With DFT (r2SCAN), we obtain for Sr4Au7Sn9 in P-4m2 a mean Bader charge (Sr) of 1.46 e, a mean Bader charge (Au) of -1.06 e and a mean Bader charge (Sn) of 0.18 e.
Calculations on W2MoMnB4 in Pmm2 with DFT (r2SCAN) yield a mean Bader charge (W) of 0.82 e, a mean Bader charge (Mo) of 0.74 e, a mean Bader charge (Mn) of 0.75 e and a mean Bader charge (B) of -0.78 e.
Calculations on BaHfSe3 in C2/c with r2SCAN+rVV10 yield a mean Bader charge (Ba) of 1.53 e, a mean Bader charge (Hf) of 2.05 e and a mean Bader charge (Se) of -1.19 e.
Calculations on Pd2Ag6Au in P42/mnm with DFT (r2SCAN) yield a mean Bader charge (Pd) of -0.16 e, a mean Bader charge (Ag) of 0.10 e and a mean Bader charge (Au) of -0.27 e.
Calculations on Pd2Zn2In in P4/mbm with DFT (r2SCAN) yield a mean Bader charge (Pd) of -0.55 e, a mean Bader charge (Zn) of 0.32 e and a mean Bader charge (In) of 0.45 e.
With r2SCAN+rVV10, we obtain for BaPtBiSb in Cmcm a mean Bader charge (Ba) of 1.30 e, a mean Bader charge (Pt) of -1.05 e, a mean Bader charge (Bi) of 0.26 e and a mean Bader charge (Sb) of -0.51 e.
With DFT (r2SCAN), we obtain for YbOsB2 in Pnma a mean Bader charge (Yb) of 1.44 e, a mean Bader charge (Os) of -0.46 e and a mean Bader charge (B) of -0.49 e.
With DFT (r2SCAN), we obtain for Ba7Al13 in P-3m1 a mean Bader charge (Ba) of 1.03 e and a mean Bader charge (Al) of -0.56 e.